DFT results

ordered Zn0.25Cd0.75Se (P-43m)
functional: GGA-PBEsol
shear modulus (Hill average): 18.07 GPa
Young's modulus (Hill average): 48.89 GPa
highest zone-centre vibration of the computed cell: 197.7 cm⁻¹
energy of mixing from ZnSe and CdSe in the F-43m structure: 8.044 meV/atom
Poisson's ratio (Hill average): 0.353
longitudinal speed of sound in a polycrystal: 3.771 km/s

CdZn2SeTe2 (I-4m2)
functional: Stillinger-Weber (force field)
shear modulus (Hill average): 23.84 GPa
Young's modulus (Hill average): 62.62 GPa
elastic constant C11: 81.68 GPa
elastic constant C12: 36.18 GPa
elastic constant C13: 45.97 GPa
elastic constant C33: 84.58 GPa

ZrTi3C4 (Pm-3m)
functional: PET-OMAD-S (machine-learned potential)
shear modulus (Hill average): 142.8 GPa
Young's modulus (Hill average): 354.5 GPa
highest zone-centre vibration of the computed cell: 665.4 cm⁻¹
energy of mixing from ZrC and TiC in the Fm-3m structure: 81.65 meV/atom
Poisson's ratio (Hill average): 0.241
longitudinal speed of sound in a polycrystal: 8.747 km/s

galena (lead sulfide) (Fm-3m), at 1 GPa
functional: PET-OMAD-S (machine-learned potential)
shear modulus (Hill average): 25.84 GPa
Young's modulus (Hill average): 67.25 GPa
elastic constant C11: 146.7 GPa
elastic constant C12: 11.31 GPa
elastic constant C44: 11.75 GPa
Poisson's ratio (Hill average): 0.301
expt.: PbS (Fm-3m) at ambient pressure: C12 29.8 GPa (300 K), C44 24.8 GPa (300 K); PbS (cubic, Fm-3m) at ambient pressure: shear modulus 33 GPa (293 K, polycrystal average from single-crystal data); PbS (galena, Fm-3m) at ambient pressure: Young's modulus 71.5 GPa, Poisson's ratio 0.28 (isotropic mean value for mineral); PbS (rock salt, Fm-3m) at ambient pressure: C11 127 GPa (300 K)

La3K2CsS6 (C2/m)
functional: PET-OMAD-S (machine-learned potential)
shear modulus (Hill average): 18.94 GPa
Young's modulus (Hill average): 48.79 GPa
highest zone-centre vibration of the computed cell: 220.9 cm⁻¹
energy of mixing from KLaS2 and CsLaS2 in the R-3m structure: 13.95 meV/atom
Poisson's ratio (Hill average): 0.288
longitudinal speed of sound in a polycrystal: 4.064 km/s

HfOs (Pm-3m)
functional: PET-OMAD-S (machine-learned potential)
shear modulus (Hill average): 108.1 GPa
Young's modulus (Hill average): 278.2 GPa
elastic constant C11: 377.6 GPa
elastic constant C12: 137.2 GPa
elastic constant C44: 100.8 GPa
Poisson's ratio (Hill average): 0.287

hexagonal diamond silicon, +3% biaxial strain parallel to (10-10)
functional: GGA-PBEsol
shear modulus (Hill average): 57.76 GPa
Young's modulus (Hill average): 138.1 GPa
energy relative to the unstrained cell: 22.82 meV/atom
mean in-plane stress, positive in tension: 5.812 GPa
Poisson's ratio (Hill average): 0.195
longitudinal speed of sound in a polycrystal: 8.273 km/s
expt.: unstrained Si (Fd-3m): shear modulus 64 GPa (300 K), Young's modulus 162 GPa; unstrained Si (cubic, Fd-3m): Poisson's ratio 0.28, longitudinal speed of sound 9 km/s

zinc-blende copper(I) bromide
functional: GGA-PBEsol
shear modulus (Hill average): 12.29 GPa
Young's modulus (Hill average): 34.29 GPa
elastic constant C11: 63.06 GPa
elastic constant C12: 49.85 GPa
elastic constant C44: 18.62 GPa
Poisson's ratio (Hill average): 0.395
expt.: C11 43.5 GPa, C12 34.9 GPa, C44 14.7 GPa

ordered Sc0.5In0.5N (R3m), +0.75% axial strain in the [11-20] direction
functional: GGA-PBEsol
shear modulus (Hill average): 46.01 GPa
Young's modulus (Hill average): 124.4 GPa
energy relative to the unstrained cell: 0.329 meV/atom
uniaxial stress, positive in tension: 1.044 GPa
Poisson's ratio (Hill average): 0.352

NbHfC2 (P4/mmm), superlattice with 1/1 periodicity
functional: GGA-PBEsol
shear modulus (Hill average): 212.3 GPa
Young's modulus (Hill average): 510.1 GPa
Drude plasma energy (mean over directions): 6.080 eV
Drude plasma energy (in the basal plane): 5.875 eV
Drude plasma energy (along c): 6.470 eV
resistivity times mean free path, ρλ (mean over directions): 10.03 10⁻¹⁶ Ω m²

chalcopyrite copper gallium diselenide
functional: GGA-PBEsol
shear modulus (Hill average): 30.73 GPa
Young's modulus (Hill average): 80.51 GPa
elastic constant C11: 96.43 GPa
elastic constant C12: 57.97 GPa
elastic constant C13: 57.87 GPa
elastic constant C33: 95.61 GPa

W2IrCu (Pmm2)
functional: PET-OMat-S (machine-learned potential)
shear modulus (Hill average): 98.92 GPa
Young's modulus (Hill average): 264.3 GPa
Poisson's ratio (Hill average): 0.336
longitudinal speed of sound in a polycrystal: 4.769 km/s
transverse speed of sound in a polycrystal: 2.369 km/s
elastic Debye temperature: 323.2 K